Simulation summary

At the DFT-r2SCAN level, Be solute at the Σ3 (111)[11̄0] STGB in fcc Cu (energetically preferred site, 0.66 nm² of boundary area per solute atom) shows a shortest Be-Cu distance from the solute of 2.49 angstrom and a Voronoi polyhedral volume of the Be solute atom of 11.0 Å³.